{"formula": "TiRh4Ir", "sg": "Cmmm", "xc": "r2SCAN", "average QTAIM charge of Ti [e]": 1.59, "average QTAIM charge of Rh [e]": -0.24, "average QTAIM charge of Ir [e]": -0.64}
{"formula": "Sc2MgRh3", "sg": "P4/mmm", "xc": "r2SCAN", "average QTAIM charge of Sc [e]": 1.56, "average QTAIM charge of Mg [e]": 1.58, "average QTAIM charge of Rh [e]": -1.57}
{"formula": "SrSn4", "sg": "Imma", "xc": "r2SCAN", "average QTAIM charge of Sr [e]": 1.35, "average QTAIM charge of Sn [e]": -0.34}
{"formula": "Rb2LiCoBr6", "sg": "P-3m1", "xc": "r2SCAN+U+rVV10", "average QTAIM charge of Rb [e]": 0.87, "average QTAIM charge of Li [e]": 0.90, "average QTAIM charge of Co [e]": 1.21, "average QTAIM charge of Br [e]": -0.64}
{"formula": "LiCaRhF6", "sg": "P-31c", "xc": "r2SCAN", "average QTAIM charge of Li [e]": 0.92, "average QTAIM charge of Ca [e]": 1.71, "average QTAIM charge of Rh [e]": 1.67, "average QTAIM charge of F [e]": -0.72}
{"formula": "C12H16N2O4S2", "sg": "P2_1", "xc": "r2SCAN+rVV10", "average QTAIM charge of C [e]": 0.31, "average QTAIM charge of H [e]": 0.17, "average QTAIM charge of O [e]": -1.26, "average QTAIM charge of N [e]": -1.31, "average QTAIM charge of S [e]": 0.62}
{"formula": "Cs2VAs2", "sg": "Ibam", "xc": "r2SCAN+rVV10", "average QTAIM charge of Cs [e]": 0.73, "average QTAIM charge of V [e]": 1.14, "average QTAIM charge of As [e]": -1.30}
{"formula": "TiGa2Al", "sg": "I-4m2", "xc": "r2SCAN", "average QTAIM charge of Ti [e]": 1.13, "average QTAIM charge of Ga [e]": -0.89, "average QTAIM charge of Al [e]": 0.66}
{"formula": "MgSnP2O7", "sg": "P-1", "xc": "r2SCAN", "average QTAIM charge of Mg [e]": 1.80, "average QTAIM charge of Sn [e]": 1.52, "average QTAIM charge of P [e]": 3.88, "average QTAIM charge of O [e]": -1.58}
{"formula": "MnAuTe2", "sg": "P2_1/m", "xc": "r2SCAN+rVV10", "average QTAIM charge of Mn [e]": 0.93, "average QTAIM charge of Au [e]": -0.15, "average QTAIM charge of Te [e]": -0.39}
{"formula": "MnFeGa12", "sg": "Pm", "xc": "r2SCAN", "average QTAIM charge of Mn [e]": 0.20, "average QTAIM charge of Fe [e]": -0.20, "average QTAIM charge of Ga [e]": 0.00}
{"formula": "HfMnNiAl5", "sg": "I4mm", "xc": "r2SCAN", "average QTAIM charge of Hf [e]": 0.71, "average QTAIM charge of Mn [e]": -1.08, "average QTAIM charge of Ni [e]": -1.91, "average QTAIM charge of Al [e]": 0.46}
{"formula": "Mg8NiRh2", "sg": "C2/m", "xc": "r2SCAN", "average QTAIM charge of Mg [e]": 1.44, "average QTAIM charge of Ni [e]": -3.46, "average QTAIM charge of Rh [e]": -4.01}
{"formula": "Tl4NpO5", "sg": "I4/m", "xc": "r2SCAN+U", "average QTAIM charge of Tl [e]": 0.70, "average QTAIM charge of Np [e]": 2.79, "average QTAIM charge of O [e]": -1.12}
{"formula": "CsBeGaI4", "sg": "P2_1/m", "xc": "r2SCAN+rVV10", "average QTAIM charge of Cs [e]": 0.83, "average QTAIM charge of Be [e]": 1.62, "average QTAIM charge of Ga [e]": 0.60, "average QTAIM charge of I [e]": -0.76}
{"formula": "Zr6CoSn2", "sg": "P-62m", "xc": "r2SCAN", "average QTAIM charge of Zr [e]": 0.95, "average QTAIM charge of Co [e]": -2.25, "average QTAIM charge of Sn [e]": -1.73}